Computed values

amorphous InGaZnO4 (cooled at 3 K/ps), O atom (bonded to 1 In, 1 Ga and 1 Zn; 2.61 Å from the defect) at interstitial H (charge -1; as a hydroxyl; nearest metals Zn at 2.2 Å, In at 2.6 Å, Ga at 2.6 Å, In at 2.7 Å and In at 2.8 Å) / HSE06 on r²SCAN geometries (remark: such values missed their lab check; a learned potential made the glass; metals trap two of the electrons, and in HSE06 such forms are almost never as stable as charge +1; includes a lasting rearrangement of the glass) / quadrupole coupling C_Q of ¹⁷O 5.05 MHz
oxygen vacancy near the a-HfO2/a-InGaZnO4 interface, 2.7 Å into the amorphous InGaZnO4 from interface 1, at a site bonded to 1 Ga + 1 In + 1 Zn / TASK (remark: one site in one model; a metastable level in HSE06; the glass itself may hold the carrier; the same calculation in HSE06 missed its lab check) / transition level above valence band of amorphous InGaZnO4 (+1/0) 1.57 eV
the gas-phase dissociative ionization e⁻ + InH2(SMe) → InH(SMe) + H⁺ + 2 e⁻ / ωB97M-V//ωB97X-D3(BJ) (remark: not checked against measurements) / thermochemical threshold energy at 0 K 16.47 eV
gas-phase reaction Ti(OH)(OMe)3 → Ti(OMe)3 + OH / a collision-limit estimate on ωB97M(2)//PBE0-D3(BJ) (remark: not checked against measurements) / log10 of an upper bound on the high-pressure rate constant in s⁻¹ (200 °C) -29.2 / log10 of an upper bound on the high-pressure rate constant in s⁻¹ (300 °C) -20.7 / log10 of an upper bound on the high-pressure rate constant in s⁻¹ (400 °C) -14.8
wurtzite GaN with Er on 4.17% of the cation sites, stress-free, one quasi-random Ga46Er2N48 cell / PBEsol (remark: the same calculation in r2SCAN+rVV10 missed its lab check) / optical permittivity perpendicular to c 5.95 / optical permittivity along c 6.13
F⁻ production by DEA to gas-phase GeFI2 with GeI2 as the neutral fragment / B2GP-PLYP-D3(BJ)//ωB97X-D3(BJ) (remark: not checked against measurements) / thermochemical threshold energy at 0 K 0.07 eV
α-silicon nitride [P31c], Ag in an interstitial position (Ag(i)) / r2SCAN (remark: this charge state isn't settled) / Bader charge of the Ag atom (defect charge +1) 0.56 e / Bader charge of the Ag atom (defect charge 0) 0.07 e / Bader charge of the Ag atom (defect charge -1) -0.27 e / Bader charge of the Ag atom (defect charge -4) 0.06 e
diamond(111), with one H on each top C atom, band of the antisymmetric deformation of CH3 bonded to Si (6 modes per cell) at the reacting site after the step C-H* + SiMe3(NMe2) → C-SiMe3* + HNMe2, 0.9 nm² cell / PBEsol (remark: not checked against measurements; the product may have lower forms; rough, from few k-points) / infrared intensity (per cell, summed over both in-plane directions) 9.2 km/mol
the aqueous oxidation of the Si-C bond of Si(OSiH3)3-CH3 (a cluster model of a low-k organosilicate) by H2O2, 3 further explicit waters, etchant at 1 mol/L, multistep oxidation / ωB97M-V/SMD//B3LYP-D4 (remark: this method missed its lab check; probably too high, as this functional overestimates saddles with a long O-O bond) / gas-phase electronic part of the Gibbs energy barrier at 25 °C 58.8 kJ/mol / continuum solvation part of the Gibbs energy barrier at 25 °C 50.4 kJ/mol / zero-point part of the Gibbs energy barrier at 25 °C 6.2 kJ/mol / thermal enthalpy part of the Gibbs energy barrier at 25 °C -4.5 kJ/mol / entropic (-TΔS) part of the Gibbs energy barrier at 25 °C 66.4 kJ/mol
SF6 bound to hydroxylated monoclinic ZrO2(-111), areal density of bridging OH 4.5/nm², coverage 0.75 per nm², intact / r²SCAN+rVV10 / net Bader charge on the adsorbate -0.03 e / vacuum level shift on adsorption -0.15 eV
SiO2 on strained Si0.75Ge0.25(001) lattice-matched in plane to Si, Ge vacancy (charge 0; 0.5 Å into the Si0.75Ge0.25 from the interface; nearest its centre are O at 1.5 Å, Si at 2.2 Å and Ge at 2.4 Å) in a stack / PBEsol on HSE06 geometries (remark: atoms' shifts narrowly missed their lab check; one small model of the interface; the alloy is an ordered stand-in; atoms move off their sites) / initial-state O 1s binding-energy shift caused by the defect (one atom 1.5 Å from the defect's centre) 0.26 eV / initial-state Si 2p binding-energy shift caused by the defect (one atom 2.2 Å from the defect's centre) 0.47 eV / initial-state Ge 2p binding-energy shift caused by the defect (one atom 2.4 Å from the defect's centre) 0.15 eV / initial-state Si 2p binding-energy shift caused by the defect (one atom 2.4 Å from the defect's centre) 0.22 eV / initial-state Si 2p binding-energy shift caused by the defect (one atom 2.5 Å from the defect's centre) 0.08 eV / initial-state O 1s binding-energy shift caused by the defect (one atom 2.9 Å from the defect's centre) -0.03 eV
dissociation of adsorbed MoO2Cl2 into adsorbed MoO2Cl and Cl on O-precovered Mo(321) (10.8 O atoms per nm²), 1.11 nm² cell / harmonic transition-state theory on rev-vdW-DF2 (remark: this method missed its lab check on clean surfaces' barriers; the layer rearranges into a higher form than its reference, and a lower one may exist; an adsorbed state may be short-lived; may be too fast, as any rise to the separated fragments isn't counted; further bonds break past the saddle) / log10 of the forward rate constant in s⁻¹ (200 °C) 11.0 / log10 of the forward rate constant in s⁻¹ (300 °C) 11.3 / log10 of the forward rate constant in s⁻¹ (400 °C) 11.6
amorphous In-Ga-Zn oxide (In:Ga:Zn = 5:1:6), Ga atom (bonded to 4 O; 2.57 Å from the defect) at an O vacancy holding two H (charge +2; as one H on metal and a hydroxyl; the missing O was bonded to 3 In; nearest metals In at 2.0 Å, In at 2.3 Å, In at 2.6 Å, In at 2.9 Å and In at 3.3 Å) / HSE06 on r²SCAN geometries (remark: such values missed their lab check; a learned potential made the glass) / quadrupole coupling C_Q of ⁷¹Ga 22.1 MHz
cubic ceria [Fm-3m], cleavage fracture on (111) planes, fluorite-type structure, cut between atomic planes 1.57 Å apart, with O outermost on both sides / r²SCAN+rVV10 on r²SCAN geometries (remark: not checked against measurements) / relaxed work of separation (both faces together, in the 1×1 cell) 2.13 J/m² / rigid work of separation (both faces together, unrelaxed) 2.16 J/m² / peak traction (in rigid separation, estimated at r2SCAN's peak opening) 16.2 GPa
CH4 on the Si-terminated (10-12) surface of NbSi2 / rev-vdW-DF2 (remark: this method missed its lab check) / adsorption energy (negative if bound) -0.14 eV
cubic SiC (3C, F-43m) with 3.12% of the silicon atoms replaced by aluminum (1.5×10²¹ cm⁻³), periodic array of neutral dopants, at the undoped r2SCAN lattice, no spin-orbit coupling / r2SCAN (remark: not checked against measurements) / shift of the valence band edge on doping (aligned at the host's cores) 0.091 eV / spectral weight kept by the valence band edge 94 % / share of the valence band edge on Al 2.1 % / shift of the conduction band edge on doping (aligned at the host's cores) 0.078 eV / spectral weight kept by the conduction band edge 99 % / share of the conduction band edge on Al 1.5 %
gaseous MoCl4(NH2)⁻, anion of: amidotetrachloromolybdenum / ωB97M-V//ωB97X-D3(BJ) / ground-state spin multiplicity 3
gas-phase dissociative ionization e⁻ + ZnMe2(NMe3) → ZnMe2 + NMe3⁺ + 2 e⁻ / PBE0-D3(BJ)//ωB97X-D3(BJ) (remark: not checked against measurements) / thermochemical threshold energy at 0 K 7.93 eV
a 3-layer stack of MoS2 in AbA BcB CaC stacking, sites lettered from the bottom, anions in capitals, in an applied vertical field D/ε0, positive upward, atoms held fixed / HSE06 on r²SCAN+rVV10 geometries (remark: not checked against measurements) / theoretical band gap at -2 V/nm 1.397 eV / theoretical band gap at 0 V/nm 1.557 eV / theoretical band gap at 2 V/nm 1.259 eV
the gas-phase reaction AsMe2Et → AsMe2 + Et / PBE0-D3(BJ) / bond dissociation enthalpy at 298 K 251.9 kJ/mol / reaction entropy at 298 K and 1 bar 185 J/(mol K)
amorphous SiO2 with 4.1 OH per nm², HfCl4 adsorbed on a full inhibitor layer of 1,3-diisopropylimidazol-2-ylidene (bound by IiPr + H* → C9H17N2*; 0.7 per nm²), 1.45 nm² cell / r²SCAN+rVV10 (remark: one patch of a glass that a learned potential made; the slab has a lower form) / shortest distance from the molecule's Cl to the surface's H 1.97 Å / shortest distance from the molecule's Hf to the surface's O 1.99 Å / height of the precursor's Hf above the undisturbed layer's top heavy atom -0.8 Å / net Bader charge of the adsorbed molecule -0.14 e
Mg-Si co-doped wurtzite AlN with 16.7% Mg and 16.7% Si on the cation sites, (0001) film at -2% biaxial strain, one quasi-random Al32Mg8Si8N48 cell / r2SCAN (remark: not checked against measurements) / longitudinal sound speed along c at open circuit 11.17 km/s
argutite (germanium dioxide), Zn in an interstitial position (Zn(i)), in the growth that favours it most, with chemical potentials relative to the elements of -0.7 eV for Zn / r²SCAN with HSE06 band edges (remark: a lower state may be missing; not checked against measurements) / formation energy with Fermi level at valence band top (charge +2) -1.56 eV / formation energy with Fermi level in mid gap 2.19 eV
S substituting for Ti at the metastable form of the coincidence interface of C54 TiSi2(001) with N-terminated wurtzite AlN(000-1), substituting for Ti 1.6 Å from the interface plane, one solute atom per 0.79 nm², matched at 4:9 surface cells, rotated by 0.1°, AlN strained by 2.5% and 1.9%, with a the shortest axis and c the longest / r2SCAN (remark: not checked against measurements; an idealized interface, with no sites tried inside the AlN; the clean interface may be only metastable) / segregation energy from a substitutional site in bulk TiSi2 (negative if bound) -3.42 eV